Formula & Space group & Functional & Result \\
\hline
SrMgInGe2 & I-4m2 & r²SCAN & interband ε_2 averaged over 800–2500 nm 16 \\
TmMgGa & No. 189 & r²SCAN & width of the hyperbolic region 0.00 eV; interband ε_2 averaged over 800–2500 nm 37 \\